Formula, Space group, System, Theory, Result
orthorhombic IrTi₃(010) slab, "Immm, orthorhombic", 4.4 Å film, DFT (r2SCAN), average nearest-neighbor distance ⟨d_NN⟩ 2.522 Å; separation of the film's two opposite outermost atomic planes 2.638 Å; smallest interatomic separation 2.446 Å
monoclinic Zn₂Pb₃S₅, "C2/m, monoclinic", -, HSEsol+SOC, calculated minimum direct band gap 1.097 eV; direction-averaged hole mass m_h (harmonic mean) 0.339 m₀
trigonal Cu₂BaGeS₄, "P3₁21, trigonal", "As substitutional on S (As_S) (site 1 of 2), 1 in 36", DFT (r2SCAN), unit cell dimension a 6.235 Å; unit cell dimension c 15.50 Å; average of the 3 shortest interatomic distances from the doping site 2.344 Å; relative change in volume per atom 0.469 %
Ra2ZnTeO6, Fm-3m, "neutral Ra vacancy, 30-atom cell, from the pure elements", DFT-PBEsol, E_f 9.18 eV